Computed values

According to rev-vdW-DF2, Ti2GeSi3 [Pmm2] has a density of states within about 0.2 eV of the Fermi level of 0.491 states/eV per atom.
At the LDA level, a sheet of Ni2SeS3 [P-3m1] (2 layers) shows a density of states within about 0.2 eV of the Fermi level of 0.425 states/eV per atom.
At the r²SCAN level, B19 PtNb(100) (11.5 Å thin film) shows a surface energy of 2.29 J/m2.
At the r²SCAN level, Cu6NiCo [No. 160] shows a net magnetic moment of 0.31 μB/atom.
According to HSE03, Pt2SnSTe5 [No. 8] has a density of states within about 0.4 eV of the Fermi level of 0.218 states/eV per atom.
According to GGA-PBEsol, Ba3SrO8 [Immm] has a static dielectric constant of 18.9.
At the PET-OMAD-S (machine-learned potential) level, IrCuS2 [No. 12] shows a shear modulus (Hill average) of 42.05 GPa, a Young's modulus (Hill average) of 113.3 GPa, a Poisson's ratio (Hill average) of 0.348, a longitudinal speed of sound in a polycrystal of 4.710 km/s, a transverse speed of sound in a polycrystal of 2.276 km/s and an elastic Debye temperature of 300.0 K.
According to r²SCAN, the (11-20) surface of La2CoRhO6 [R-3] (5.6 Å film) has a surface energy of 1.19 J/m2.